PBEsol on HSE06 geometries gives Sc on Zr's site next to a vacancy of O in monoclinic ZrO2 (P21/c) (charge +2, spin 1/2, on the O site with 3 Zr at a mean 2.09 Å, about C1 symmetry, nucleus: Zr with 7 O at 2.03 to 2.27 Å, 2.22 Å from the atom with the most spin) (remark: the sign means little, as η is near 1) a ⁹¹Zr quadrupole coupling constant CQ of 19.0 MHz.